First-principles data

CsH2PdRb (space group Cmcm, No. 63); SCAN (remark: doubtful: it includes the strain energy of another functional's geometry); ΔE_mix vs. I4/mmm Cs2PdH2 and I4/mmm Rb2PdH2 5.486 meV per atom